fluorite-type AmO<sub>2</sub>, Vac<sub>O</sub> (q = 0) defect, 24-atom cell by DFT (r2SCAN) (remark: doubtful) → DOS near E<sub>F</sub> (about ±0.4 eV) 0.676 states/eV per atom, spin polarisation near the Fermi level 100 %
RuFrF<sub>6</sub> (R-3m) by TASK → largest single-site spin moment (m<sub>max</sub>) 2.262 Bohr magnetons
Ga<sub>2</sub>Au<sub>4</sub>Mg<sub>2</sub>Sr<sub>3</sub> (P-3m1), Vac<sub>Sr</sub> (q = 0) defect (12-fold site), 33-atom cell by DFT (r2SCAN) → mean radial displacement of the defect's first coordination shell (positive outward) -0.047 Å, largest displacement of a host atom 0.129 Å
InAu<sub>8</sub> (C2/m), (100) facet, 4.3 Å film by HSE12s → calculated VBM–CBM gap 0.00 eV
Al<sub>2</sub>MgSe<sub>4</sub> (I-42m), Br<sub>Se</sub> defect, 1 in 20 by DFT (r2SCAN) → length of lattice vector a 5.523 Å, length of lattice vector c 11.76 Å, average distance from the dopant site to its 3 nearest neighbors 2.618 Å, ΔV/V (per-atom volumes) 1.245 %
3C-Ag, (311) facet, 4.9 Å film by mBEEF → DOS near E<sub>F</sub> (about ±0.2 eV) 0.298 states/eV per atom
InBa<sub>2</sub>Te<sub>4</sub> (P2<sub>1</sub>/m) by DFT-LDA (remark: doubtful: the k-points may have missed a band edge, or a crossing of bands) → DOS near E<sub>F</sub> (about ±0.4 eV) 0.050 states/eV per atom
MoWSeTe<sub>3</sub> (P-6m2), Nb<sub>W</sub> defect (next to 6 Te), 1 in 6 by rev-vdW-DF2 → length of lattice vector a 3.483 Å, length of lattice vector c 27.66 Å, average distance from the dopant site to its 6 nearest neighbors 2.764 Å, ΔV/V (per-atom volumes) 0.375 %
Fe8Al2Si (C2/m), (100) surface, 5.0 Å film by HISS → total magnetic moment per atom 2.05 μB/atom
Al<sub>5</sub>GaAg (P4/mmm) by PBEsol+D3(BJ) → DOS near E<sub>F</sub> (about ±0.4 eV) 0.381 states/eV per atom
Ta2CrFe3 (R-3m) by DFT (r2SCAN) → length of lattice vector a 4.823 Å, length of lattice vector c 12.14 Å
YCuSi (P-6m2), (11-20) surface, 8.1 Å film by DFT (PBEsol) → DOS near E<sub>F</sub> (about ±0.2 eV) 0.632 states/eV per atom
WPt2 (Immm), (010) surface, 5.9 Å film by hybrid DFT (HSE06) → work function φ 4.96 eV
MnTaTi (I4mm) by PET-OMat-S (machine-learned potential) → lowest zone-center optical phonon frequency (negative if imaginary) 173.7 cm^-1
LaCo2 (P6/mmm) by PBEsol+SOC → total magnetic moment per atom 0.43 μB/atom
Cu2InSe2S (Cc), neutral Se vacancy (next to 3 Cu and 1 In), 36-atom cell, from the pure elements by DFT (PBEsol) → formation energy 1.94 eV